{"formula": "reaction Mo((CH3)3CN)(N(CH3)2)2* → Mo((CH3)3CN)(N(CH3)2)* + N(CH3)2* on Mo(111)", "xc": "rev-vdW-DF2", "remark": "this method missed its lab check", "reaction barrier measured from the adsorbed reactant [eV]": 0.19}
{"formula": "reaction NH3* → NH2* + H* on Ru(0001) precovered with 1.3 dmbd per nm²", "case": "1.59 nm² cell, dmbd: 2,3-dimethylbutadiene", "xc": "rev-vdW-DF2", "remark": "this method missed its lab check on clean surfaces' barriers", "reaction barrier measured from the adsorbed reactant [eV]": 1.19, "E_a,rev (from separately adsorbed products) [eV]": 1.39}
{"formula": "the reaction CCHCHCCHC* → CCHCHC* + CHC* on Rh(111) precovered with 4.0 N per nm²", "case": "1.01 nm² cell", "xc": "RPBE//rev-vdW-DF2", "remark": "the layer rearranges into a higher form than its reference, and a lower one may exist", "reaction barrier measured from the adsorbed reactant [eV]": 1.46}
{"formula": "reaction cod* → cyclo[CCH2CH2CHCHCH2CH2CH]* + H* on Ir(211)", "case": "cod: 1,5-cyclooctadiene", "xc": "rev-vdW-DF2", "remark": "this method missed its lab check", "reaction barrier measured from the adsorbed reactant [eV]": 0.41, "transition-state level on the energy profile, with the gas-phase reactant as zero [eV]": -2.85}